{"formula": "monoclinic Hg3Rb2I8", "sg": "Cm", "xc": "r2SCAN+rVV10", "Rb 4p PDOS per atom integrated over occupied states": 6.0, "occupied Rb 4p band centre relative to the VBM [eV]": -10.06, "Hg 5d PDOS per atom integrated over occupied states": 10, "occupied Hg 5d band centre relative to the VBM [eV]": -6.18, "I 5p PDOS per atom integrated over occupied states": 5.5, "occupied I 5p band centre relative to the VBM [eV]": -1.36}
{"formula": "monoclinic V3SBr4Cl3", "sg": "Cm", "xc": "r2SCAN+U+rVV10", "main component Vzz of the EFG tensor at S [×10²¹ V/m²]": 0.91, "(Vxx − Vyy)/Vzz at the S site": 0.12, "magnitude of CQ(S) [MHz]": 1.52, "max. NQR freq. (S) [MHz]": 0.762}